Calculated properties

Ca2AuSi2 (space group Immm) by DFT (r2SCAN) => atomic volume 21.4 Å^3/atom
CuMg2InSe4 (space group I-42m) by r2SCAN+rVV10 => bulk modulus B 57 GPa
TiNiPt6 (space group P4/mmm) by DFT (r2SCAN) => maximum atomic magnetic moment μ_max 1.09 Bohr magnetons, spontaneous magnetization 0.00 T, Fermi-level spin polarization magnitude 0.00 %, energy gain of the FM state over the most stable alternative spin configuration -62 meV per magnetic atom
alpha-ZrNI (space group Pmmn) by r2SCAN+rVV10 => bulk modulus B 42 GPa
cubic boron phosphide by hybrid DFT (HSE06) => magnetic moment 0.00 μB per atom
Ga2Se3 (gallium(III) selenide) (space group R-3c), (01-12)-oriented surface by DFT (r2SCAN) => surface formation energy 0.13 J/m^2
Ti2AlC MAX phase (space group P63/mmc), (10-10) surface by DFT (r2SCAN) => surface formation energy 2.08 J/m^2
TiV5 (space group P-1), (101)-oriented surface by DFT (r2SCAN) => surface formation energy 2.38 J/m^2
Sr2EuTaO6 (space group R-3) by DFT (r2SCAN) => atomic volume 14.5 Å^3/atom
MnBe3 (space group P4/mmm), (112) surface by DFT (r2SCAN) => surface formation energy 2.71 J/m^2
Ni6Ge2B (space group P-62m) by DFT (r2SCAN) => magnetic moment 0.00 μB per atom
ordered ZnTe0.5Se0.5 (space group R3m) by r2SCAN+rVV10 => gravimetric O2 uptake in the first step 4.7 %
ScIrO4 (space group P2/c), (11-1)-oriented surface by DFT (r2SCAN) => WF 5.64 eV
Nb4CoSi (space group P4/mcc), (112)-oriented surface, treated as non-magnetic by DFT (PBEsol) => surface formation energy 2.70 J/m^2
corundum (alumina) by derived from DFT (r2SCAN) => r2SCAN mean-field band gap underlying one-shot GW 7.19 eV
murashkoite (iron monophosphide) by r2SCAN, under hydrostatic pressure => hydrostatic bulk modulus 166 GPa
MgInCl3 (space group P6_3/mmc), (11-20)-oriented surface by r2SCAN+rVV10 => surface formation energy 0.17 J/m^2
NaCaSiO3(OH) (space group P2_1) by r2SCAN+rVV10 => density ρ 2.83 g/cm³, energy of cohesion 5.40 eV atom⁻¹
Ti3Nb2Mo (space group P2_1/m), (010)-oriented surface by DFT (r2SCAN) => WF 4.50 eV
MnV2O4 (space group I41/amd) by DFT (r2SCAN) => formation energy -2.48 eV atom⁻¹
Mn3O4 (manganese(II,III) oxide) (space group Pbcm) by DFT (r2SCAN) => magnetic moment 0.00 μB per atom [expt.: Mn3O4 (I41/amd): saturation moment per atom 0.267 μB (in a field of 10 kOe)]
Tm2IrGa3 (space group P63/mmc) by DFT (r2SCAN) => atomic volume 19.0 Å^3/atom
Ti3GeO8 (space group Cmmm), (100)-oriented surface by DFT (r2SCAN) => surface formation energy 0.65 J/m^2
PdIrO4 (space group P2/m) by DFT (r2SCAN) => magnetic moment 0.00 μB per atom
BeGeAs2 (space group I-42d) by DFT (r2SCAN) => bulk modulus B 77 GPa
MgSc2Te4 (space group C2/m) by rev-vdW-DF2 => density ρ 5.17 g/cm³
rock-salt ScSe (space group Fm-3m) by derived from ABINIT (r2SCAN) and from the RPA on formation and cohesion (on r2SCAN's orbitals) => RPA–DFT formation energy discrepancy 0.055 eV atom⁻¹
BaMgO2 (space group P3_121), (10-10)-oriented surface by DFT (r2SCAN) => valence band maximum below the vacuum level 3.29 eV
CaZnSi (space group P6_3/mmc) by DFT (r2SCAN) => magnetic moment 0.00 μB per atom
LaP3O9·3H2O (space group P-6) by r2SCAN+rVV10 => magnetic moment 0.00 μB per atom
VNi15Sn4 (space group P4/mmm) by DFT (r2SCAN) => atomic volume 12.2 Å^3/atom
Mo3B2 (space group P4/mbm) by DFT (r2SCAN) => magnetic moment 0.00 μB per atom